Calculations on Zr2N2O in I4/mmm, No. 139 (+3% biaxial strain parallel to (100)) with GLLB-SC (remark: doubtful) yield a m_e* of 0.48 m_0.
Calculations on B2 NiMn in Pm-3m (+1% biaxial strain in the (001) plane, other dimensions held) with HSE06 hybrid DFT yield a calculated bandgap of 0.0 eV. In experiments on unstrained NiMn (L1_0, P4/mmm), the band gap is 0 eV (a metal, no gap).